Computed values

formula; system; theory; remark; result
diffusion of the As interstitial or interstitialcy along the Σ5 (210)[001] symmetric tilt grain boundary in diamond-cubic Si; charge state 0; HSE06; not checked against measurements; "migration activation energy Ea,m parallel to [001] 0.99 eV; migration activation energy Ea,m parallel to [1-20] 1.71 eV; migration barrier along the easiest direction, referenced to bulk 0.81 eV; migration barrier in the easiest direction minus the bulk's, plus the segregation energy -0.97 eV"
MgO; interstitial Li (Li_i) diffusion, path: the lowest for long-range travel, charge +1; HSE06; not checked against measurements; "diffusion barrier 1.43 eV; migration volume ΔVm = ∂Em/∂P 3.7 Å^3; rate of change of the diffusion barrier with equibiaxial tensile strain in the (001) plane, lowest value over orientations -230 meV/%; highest slope of migration energy vs. tensile biaxial strain in the (001) plane among hop orientations 36 meV/%; (∂Em/∂ε)_min over orientations, uniaxial stress along [110], tension positive -137 meV/%; largest (most positive) strain coefficient of the migration energy among orientations, under uniaxial tension along [110] 17 meV/%"